Calculated properties

Compound & Space group & Case & Functional & Remark & Result \\
\hline
NbNaS2 & P6_3/mmc & -2.4% (10-10) biaxial strain & PBE & - & elastic strain energy 11.87 meV per atom; average of the two in-plane principal stresses (tension taken as positive) -4.308 GPa \\
LiScCoH5 & P4/nmm & +1.5% biaxial strain in the (001) plane & PET-OMat-S (machine-learned potential) & - & elastic strain energy 1.595 meV per atom; average of the two in-plane principal stresses (tension taken as positive) 1.974 GPa \\
MoSeTe & P-3m1 & -1.2% (0001) biaxial strain & PBE+D3(BJ) & - & elastic strain energy 3.947 meV per atom; average of the two in-plane principal stresses (tension taken as positive) -2.342 GPa \\
VHfSe2Te2 & - & 2D sheet, uniaxial Δa/a_0 = +1%, with a the shortest lattice vector & PET-OMat-S (machine-learned potential) & - & elastic strain energy 0.546 meV per atom; uniaxial stress (tension positive) 0.443 N/m \\
Ti3SrBa2O9 & P3m1 & [1-100] axis strained uniaxially by -1% & MACE-MPA-0+D3(BJ) (machine-learned potential) & - & elastic strain energy 0.860 meV per atom; uniaxial tensile stress (negative in compression) -2.219 GPa \\
GaIn2As3 & I-4m2 & -1.5% (001) biaxial strain & PBEsol & - & elastic strain energy 3.279 meV per atom; average of the two in-plane principal stresses (tension taken as positive) -1.317 GPa \\
MnCoNi6 & P4/mmm & -0.8% biaxial strain in the (001) plane & MEAM (force field) & - & elastic strain energy 1.040 meV per atom; average of the two in-plane principal stresses (tension taken as positive) -1.898 GPa \\
ordered Ba0.5Sr0.5TiO3 & P4/mmm & -2.4% [110] uniaxial strain, lateral dimensions fixed & PBEsol & - & elastic strain energy 8.096 meV per atom; uniaxial tensile stress (negative in compression) -8.878 GPa \\
InGa3Al2As6 & P3m1 & +0.5% biaxial strain in the (11-20) plane & GFN1-xTB (tight binding) & - & elastic strain energy 0.378 meV per atom; average of the two in-plane principal stresses (tension taken as positive) 0.537 GPa \\
Hg2SeS & P-4m2 & -1.2% biaxial strain in the (100) plane & LDA & - & elastic strain energy 1.960 meV per atom; average of the two in-plane principal stresses (tension taken as positive) -0.984 GPa \\
α-NaS & - & [11-20] axis strained uniaxially by +2% & PBE & doubtful: it includes the strain energy of another functional's geometry & elastic strain energy -0.011 meV per atom \\
ordered Ge0.5Si0.5O2 & C2 & [100] axis strained uniaxially by +1.2% & SevenNet-l3i5 (machine-learned potential) & - & elastic strain energy 0.413 meV per atom; uniaxial tensile stress (negative in compression) 0.701 GPa \\
Th3Si2 & P4/mbm & +1% (100) biaxial strain & SevenNet-l3i5 (machine-learned potential) & - & elastic strain energy 2.065 meV per atom; average of the two in-plane principal stresses (tension taken as positive) 1.279 GPa \\
NbTaO5 & Pmm2 & +1.12% shear deformation between [100] and [001] & PBEsol & - & elastic strain energy 0.303 meV per atom; shearing stress (τ) 0.642 GPa \\
cubic Laves phase Rh2Y & - & (001) biaxial strain, ε_∥ = -2.25%, ε_⊥ = 0 & PBEsol & - & elastic strain energy 21.76 meV per atom; average of the two in-plane principal stresses (tension taken as positive) -9.622 GPa \\
AlIn3N3Sb & Pmm2 & +1.2% shear deformation between [100] and [001] & PET-OMat-S (machine-learned potential) & - & elastic strain energy 0.476 meV per atom; shearing stress (τ) 0.609 GPa \\
SnPbCsI5 & Fmmm & [010] axis strained uniaxially by +0.5% & revPBE+D3(BJ) & - & elastic strain energy 0.111 meV per atom; uniaxial tensile stress (negative in compression) 0.172 GPa \\
monoclinic TaRbO3 & - & +3.6% [010] uniaxial strain, lateral dimensions fixed & PET-OMAD-S (machine-learned potential) & - & elastic strain energy 9.725 meV per atom; uniaxial tensile stress (negative in compression) 5.226 GPa \\
ε-InSe & - & -1% (0001) biaxial strain & PBE+D3(BJ) & - & elastic strain energy 1.747 meV per atom; average of the two in-plane principal stresses (tension taken as positive) -0.804 GPa \\
Cs2LiGaH4F2 & C2/m & -2% uniaxial strain along [001] & PBEsol & - & elastic strain energy 1.233 meV per atom; uniaxial tensile stress (negative in compression) -1.286 GPa \\
SnTiSr2O6 & Fm-3m & -0.5% (110) biaxial strain & PET-MAD-S 1.6+D3(BJ) (machine-learned potential) & - & elastic strain energy 0.683 meV per atom; average of the two in-plane principal stresses (tension taken as positive) -1.780 GPa \\
Janus SnSSe & - & -0.8% (0001) biaxial strain & PET-OMat-S+D3(BJ) (machine-learned potential) & - & elastic strain energy 1.336 meV per atom; average of the two in-plane principal stresses (tension taken as positive) -1.136 GPa \\
KHF2 & I4/mcm & -2.4% (110) biaxial strain & PET-OMAD-S (machine-learned potential) & - & elastic strain energy 2.993 meV per atom; average of the two in-plane principal stresses (tension taken as positive) -1.556 GPa \\
ordered Sn0.5Ge0.5O2 & - & 2D sheet, uniaxial Δa/a_0 = +1.6% at fixed transverse dimensions, with a the shortest lattice vector & PBEsol & - & elastic strain energy 2.814 meV per atom; uniaxial stress (tension positive) 2.238 N/m \\
VOCl & Pmmn & +2.25% biaxial strain in the (001) plane & SevenNet-0+D3(BJ) (machine-learned potential) & - & elastic strain energy 7.449 meV per atom; average of the two in-plane principal stresses (tension taken as positive) 3.166 GPa \\
LuTaO4 & P2/c & +1.5% uniaxial strain along [100], other dimensions held & MACE-MPA-0 (machine-learned potential) & - & elastic strain energy 2.300 meV per atom; uniaxial tensile stress (negative in compression) 3.915 GPa \\
WZr4C5 & R-3m & (0001) biaxial strain, ε_∥ = +2%, ε_⊥ = 0 & PET-OMAD-S (machine-learned potential) & - & elastic strain energy 16.76 meV per atom; average of the two in-plane principal stresses (tension taken as positive) 10.71 GPa \\
ordered In0.75Ga0.25Sb0.25P0.75 & R3m & -1.5% (0001) biaxial strain & LDA & - & elastic strain energy 4.860 meV per atom; average of the two in-plane principal stresses (tension taken as positive) -2.023 GPa \\
NaAgCl2 & P4/mmm & +1.6% biaxial strain in the (110) plane & PBEsol & - & elastic strain energy 2.022 meV per atom; average of the two in-plane principal stresses (tension taken as positive) 1.040 GPa \\
TiO2 & Pnma & +1% (010) biaxial strain & PBE & - & elastic strain energy 1.873 meV per atom; average of the two in-plane principal stresses (tension taken as positive) 1.945 GPa \\
willemite-II Si3N4 & I-43d & +2% biaxial strain in the (001) plane & GFN1-xTB (tight binding) & - & elastic strain energy 7.739 meV per atom; average of the two in-plane principal stresses (tension taken as positive) 5.923 GPa \\
Ni3CoGeSi3 & Pm & (010) biaxial strain, ε_∥ = +3%, ε_⊥ = 0 & GFN1-xTB (tight binding) & doubtful: it relaxed to a cell whose proportions differ from the given one's by over 8% & elastic strain energy 17.73 meV per atom; average of the two in-plane principal stresses (tension taken as positive) 6.667 GPa \\